Calculated properties

YCoSi [#129]
functional: PET-OMat-S (machine-learned potential)
elastic stiffness constant C44: 58.24 GPa
νH: 0.242
longitudinal acoustic velocity (polycrystalline average): 5.416 km/s
shear sound speed (polycrystalline): 3.159 km/s
Debye temperature from elastic constants: 402.6 K

Ti2Mo2N3 [#139]
functional: PET-OMat-S (machine-learned potential)
elastic stiffness constant C44: 117.9 GPa
νH: 0.256
longitudinal acoustic velocity (polycrystalline average): 8.135 km/s
shear sound speed (polycrystalline): 4.661 km/s
Debye temperature from elastic constants: 698.6 K